Simulation summary

a bilayer of α-In2Se3-type Ga2S3 (fourfold side down) on α-In2Se3-type Ga2S3 (fourfold side up) midway between AcBbA BcCaB and AcBbA CaAbC stacking, sites lettered from the bottom, anions in capitals / optB86b-vdW (remark: not checked against measurements; sensitive to the choice of valence shells) / E_rel w.r.t. AcBbA BcCaB stacking: 14.40 meV per unit cell / distance from the top atomic plane of the lower layer to the bottom atomic plane of the upper layer: 3.244 Å
Si-Si bond cleavage in SiH₂(SiH₃)-SiH₃ (a cluster model of silicon) by H₃PO₄ in aqueous solution, 3 further explicit waters, etchant at 1 mol/L, direct path with no adduct / ωB97M-V/C-PCM//B3LYP-D4 (remark: this method missed its lab check) / Gibbs free energy barrier at 25 °C (largest rise from the reactants or any preceding minimum): 138.4 kJ/mol / log10 of the per-bond transition state theory rate in s⁻¹ at 25 °C in 1 M etchant: -11.5
rs-Ga₀.₇₅Sc₀.₂₅N with 8.33 cation% Gd, stress-free, one quasi-random Ga32Sc12Gd4N48 cell / GGA-PBEsol (remark: the same calculation in r2SCAN+rVV10 missed its lab check) / E − Ewz: 383.8 meV per formula unit
non-crystalline Al₂O₃ with 7.2 surface OH groups per square nanometer, trimethylaluminium adsorbed on a full inhibitor layer of aniline (bound by aniline + OH* → C6H6N* + H2O; 4.5 per nm²), less one molecule per cell,, 1.11 nm² cell / r²SCAN+rVV10 (remark: one patch of a glass that a learned potential made; the slab has a lower form) / smallest separation between an Al atom of the molecule and an C atom of an inhibitor: 2.77 Å / elevation of the precursor's Al above the highest non-hydrogen atom of the undisturbed layer: -0.7 Å / total Bader charge of the adsorbed molecule: -0.01 e